Calculated properties

compound	space group	theory	result
Y6In2BO	Fm-3m, cubic	r²SCAN	boron 2p occupation number per atom 2.6; occupied B 2p band center relative to the Fermi level -1.52 eV; oxygen 2p occupation number per atom 4.9; occupied O 2p band center relative to the Fermi level -5.95 eV
C3H2KN5O5	P2_1/c, monoclinic	r2SCAN+rVV10	potassium 3p occupation number per atom 6.0; centre of gravity of the occupied K 3p states with respect to the top of the valence band -11.76 eV; carbon 2p occupation number per atom 1.9; centre of gravity of the occupied C 2p states with respect to the top of the valence band -5.40 eV; oxygen 2p occupation number per atom 4.3; centre of gravity of the occupied O 2p states with respect to the top of the valence band -4.08 eV
Pd8AuZn2	C2/m, monoclinic	r²SCAN	palladium 4d occupation number per atom 9.4; occupied Pd 4d band center relative to the Fermi level -2.41 eV; gold 5d occupation number per atom 9.7; occupied Au 5d band center relative to the Fermi level -4.05 eV; zinc 3d occupation number per atom 10; occupied Zn 3d band center relative to the Fermi level -6.95 eV
Sr2Ga7Al	P-4m2, tetragonal	r²SCAN	gallium 4s occupation number per atom 1.1; occupied Ga 4s band center relative to the Fermi level -6.77 eV; gallium 4p occupation number per atom 2.3; occupied Ga 4p band center relative to the Fermi level -3.44 eV; aluminum 3p occupation number per atom 2.0; occupied Al 3p band center relative to the Fermi level -3.77 eV
ZrAu4Ga2	R-3m	r²SCAN	zirconium 4d occupation number per atom 3.0; occupied Zr 4d band center relative to the Fermi level -2.64 eV; gold 5d occupation number per atom 9.6; occupied Au 5d band center relative to the Fermi level -4.96 eV; gallium 4s occupation number per atom 1.3; occupied Ga 4s band center relative to the Fermi level -7.12 eV
CrSnO4	C2/m, monoclinic	r2SCAN+U	oxygen 2p occupation number per atom 4.9; centre of gravity of the occupied O 2p states with respect to the top of the valence band -3.18 eV
Cs3Ge2BO7	C2/c	r²SCAN	cesium 5p occupation number per atom 5.9; centre of gravity of the occupied Cs 5p states with respect to the top of the valence band -6.64 eV; germanium 4s occupation number per atom 0.6; centre of gravity of the occupied Ge 4s states with respect to the top of the valence band -7.29 eV; germanium 4p occupation number per atom 1.0; centre of gravity of the occupied Ge 4p states with respect to the top of the valence band -4.05 eV
Ba2CdBiSb	Cmc2_1, orthorhombic	r2SCAN+rVV10	barium 5p occupation number per atom 6.0; centre of gravity of the occupied Ba 5p states with respect to the top of the valence band -13.68 eV; cadmium 4d occupation number per atom 10; centre of gravity of the occupied Cd 4d states with respect to the top of the valence band -8.89 eV; bismuth 6s occupation number per atom 1.9; centre of gravity of the occupied Bi 6s states with respect to the top of the valence band -10.08 eV
CaRhSb	Pnma, orthorhombic	r²SCAN	rhodium 4d occupation number per atom 8.7; occupied Rh 4d band center relative to the Fermi level -2.18 eV; antimony 5s occupation number per atom 1.6; occupied Sb 5s band center relative to the Fermi level -9.92 eV; antimony 5p occupation number per atom 3.9; occupied Sb 5p band center relative to the Fermi level -3.32 eV
LiAuO2	I4_122, tetragonal	r²SCAN	gold 5d occupation number per atom 8.8; centre of gravity of the occupied Au 5d states with respect to the top of the valence band -3.73 eV; oxygen 2p occupation number per atom 5.0; centre of gravity of the occupied O 2p states with respect to the top of the valence band -2.64 eV
WPt5Cu2	I4/mmm, tetragonal	r²SCAN	tungsten 5d occupation number per atom 4.8; occupied W 5d band center relative to the Fermi level -4.00 eV; platinum 5d occupation number per atom 9.0; occupied Pt 5d band center relative to the Fermi level -3.91 eV; copper 3d occupation number per atom 9.7; occupied Cu 3d band center relative to the Fermi level -2.48 eV
Pu3Al	Pm-3m, cubic	r²SCAN	plutonium 6d occupation number per atom 2.2; occupied Pu 6d band center relative to the Fermi level -1.70 eV; plutonium 5f occupation number per atom 5.4; occupied Pu 5f band center relative to the Fermi level -1.05 eV; aluminum 3p occupation number per atom 1.7; occupied Al 3p band center relative to the Fermi level -1.35 eV